compound	symmetry	theory	remark	result	experimental value
Ta2O5	Cmmm	HSE03	-	calculated electronic band gap 3.3 eV	Ta2O5 (phase not stated): band gap 4.2 eV (300 K)
GeHf5N8	Pm	revPBE	doubtful: it includes the strain energy of another functional's geometry	ΔHf -1.1 eV/atom	-